Simulation summary

orthorhombic FeRuPtGe (Pmn2_1)
functional: r2SCAN
magnetic moment: 1.02 μ_B/atom

monoclinic Sr8Bi3SbTe2 (Pm)
functional: r2SCAN+rVV10
magnetic moment: 0.00 μ_B/atom

monoclinic BiCu23GaAs6PS32 (Cm)
functional: r2SCANh
calculated band gap: 0.54 eV

Ba2Si (P-62m), (10-10) surface
functional: r2SCAN
E_vac − EF: 1.87 eV

tetragonal CuGa2AsTe2 (I-4m2)
functional: r2SCAN+rVV10
elongation of the Wulff shape: 1
flatness of the Wulff polyhedron: 1.25
area fraction of the dominant facet family in the Wulff shape: 59 %
area-weighted mean surface energy from the Wulff construction: 0.60 J/m²
E_form (5 nm NP): -0.217 eV/atom
degree of sphericity of the equilibrium crystal habit: 0.92

Ni3Sn2 (Pnma)
functional: HSE06
calculated band gap: 0.00 eV

alpha-Be3N2
functional: r2SCAN
magnetic moment: 0.00 μ_B/atom

hexagonal Re10OsC3N2 (P-6m2)
functional: r2SCAN
density ρ: 18.87 g/cm³
energy above the convex hull of competing phases: 23 meV/atom
atomization energy per atom: 7.31 eV/atom
total density of states (TDOS) at EF: 0.30 per eV per atom

Ti2Si2O7 (C2/m)
functional: r2SCANh
calculated smallest valence-to-conduction band separation at the same k-point: 2.41 eV
density ρ: 3.63 g/cm³
energy above the convex hull of competing phases: 12 meV/atom

orthorhombic Si2O(BO3)2 (Pnn2)
functional: r2SCAN+rVV10
magnetic moment: 0.00 μ_B/atom

orthorhombic Li2NdCuOTeS (Pmmn)
functional: r2SCAN+rVV10
remark: 4f moments left out
magnetic moment: 0.00 μ_B/atom

tetragonal TiHg2 (I4/mmm), (107) slab
functional: r2SCAN
E_vac − EF: 4.09 eV

MoSn2 (P6222)
functional: r2SCAN
average volume per atom: 20.8 Å³/atom

hexagonal SrAs (P-62m), (10-12) slab
functional: r2SCAN
E_surf: 0.75 J/m²

triclinic BiSbO4(OH)2 (P1)
functional: r2SCAN+D4
bulk modulus B: 49 GPa

inverse spinel MgIn2O4 (Imma), (110) slab, slab: large
functional: the study of adsorption in HSE06 (starting from r2SCAN's structures)
remark: at this coverage
HSE06 ΔE_ads(H): 0.09 eV